{"compound": "quartz (SiO2)", "space_group": "P3221", "system": "substitutional C on the O site next to substitutional Al on the Si site, charge +1, atom: O with 1 C at 1.29 Å and 1 Si at 1.74 Å, 1.3 Å from the defect", "method": "HSE06 ΔSCF on r2SCAN geometries", "remark": "such values missed their lab check", "O 1s BE shift vs. pristine crystal [eV]": 2.88}
{"compound": "rearranged form of amorphous InGaZnO4 with OH, after replacing 6.9 OH per nm² by F", "system": "reaction OH(surface) + HF(g) → F(surface) + H2O(g), 1.16 nm² cell", "method": "rev-vdW-DF2//r2SCAN+rVV10", "remark": "not checked against measurements; one patch of a glass that a learned potential made", "average reaction energy from zero to this coverage [eV]": -0.11, "mean reaction energy between 5.2 nm⁻² and this coverage [eV]": 0.04}
{"compound": "a-Al2O3 (7.2 OH/nm²)", "system": "F atom (bonded to Al of the surface) of reacted XeF2 (split into Xe (with no bond to the surface) and 2 × F (on Al)), coverage 0.90 per nm²", "method": "PBEsol ΔSCF on r2SCAN+rVV10 geometries", "remark": "not checked against measurements; one small patch, and a learned potential made the glass; the surface is metastable, as it has a lower form; other products may be lower", "F 1s core-level shift with respect to Xe-bound F in gaseous XeF2 [eV]": -1.65}
{"compound": "adsorbed HNO3 on bare Cu(111)", "system": "coverage 1.14 per nm², intact", "method": "r2SCAN+rVV10", "remark": "at best metastable, as a reacted form is lower in r2SCAN+rVV10", "surface distortion energy [eV]": 0.23, "adsorbate strain energy (distortion/interaction analysis) [eV]": 4.64, "interaction energy between the distorted adsorbate and distorted surface [eV]": -5.57, "dispersion component of the adsorption energy from the nonlocal correlation functional [eV]": -0.32, "adsorption-induced change in zero-point energy [eV]": -0.06, "harmonic wavenumber of the highest-frequency adsorbate mode [1/cm]": 3608}